compound; space group; system; theory; result
Cd3Hg2S3Se2; R3m; -1.5% biaxial strain in the (0001) plane; r2SCAN meta-GGA; lowest optical phonon at the zone centre (negative if imaginary) 15.22 cm⁻¹
GaNbC2; P3m1; -; PET-OMAD-S (machine-learned potential); lowest optical phonon at the zone centre (negative if imaginary) 46.87 cm⁻¹
NiAs-type NbS; P63/mmc; +1% biaxial strain in the (0001) plane; GGA-PBEsol; lowest optical phonon at the zone centre (negative if imaginary) 155.1 cm⁻¹
trigonal Be3 Cd3 S5 Se1; #156; -; GGA-PBEsol; "lowest optical phonon at the zone centre (negative if imaginary) 29.39 cm⁻¹; mean electronic relative permittivity 6.088; long-wavelength refractive index (mean over directions) 2.467"
rhombohedral H2 O6 Sn1 W1; #148; -; PET-OMAD-S (machine-learned potential); lowest optical phonon at the zone centre (negative if imaginary) -1367 cm⁻¹
CuPt-type InGaAs₂; -; +2% (0001) biaxial strain; GGA-PBEsol; lowest optical phonon at the zone centre (negative if imaginary) 47.85 cm⁻¹
AlGaO3; R32; -; MACE-MPA-0 (machine-learned potential); lowest optical phonon at the zone centre (negative if imaginary) 187.6 cm⁻¹
cubic Mo1 Os1 Ta2; #225; +1.5% (001) biaxial strain; GGA-PBE; lowest optical phonon at the zone centre (negative if imaginary) 148.0 cm⁻¹
chalcopyrite ZnGeAs₂; #122; uniaxially strained by +1% along [001]; PET-OMat-S (machine-learned potential); lowest optical phonon at the zone centre (negative if imaginary) 70.69 cm⁻¹
monoclinic C1 N2 Nb4 Si1; #12; -; SevenNet-0 (machine-learned potential); lowest optical phonon at the zone centre (negative if imaginary) 97.17 cm⁻¹
tetragonal O2 Sc2 Se1; #139; -; SevenNet-0 (machine-learned potential); lowest optical phonon at the zone centre (negative if imaginary) -45.36 cm⁻¹
trigonal Ga2 N3 Y1; #156; -; PET-OMat-S (machine-learned potential); lowest optical phonon at the zone centre (negative if imaginary) 76.54 cm⁻¹
tetragonal Hf1 O6 Sr1 Ti2; #123; -; SevenNet-l3i5 (machine-learned potential); lowest optical phonon at the zone centre (negative if imaginary) -235.8 cm⁻¹
trigonal Bi1 Cl1 Cu1 P1; #156; -; PBE+D3(BJ); lowest optical phonon at the zone centre (negative if imaginary) 24.98 cm⁻¹
orthorhombic Nb1 O1 Te1; #65; -; SevenNet-0 (machine-learned potential); lowest optical phonon at the zone centre (negative if imaginary) -144.5 cm⁻¹
orthorhombic Ca1 F4 Mg1; #65; uniaxially strained by +3.6% along [100]; GGA-PBE; "lowest optical phonon at the zone centre (negative if imaginary) 78.64 cm⁻¹; mean electronic relative permittivity 2.037; long-wavelength refractive index (mean over directions) 1.427"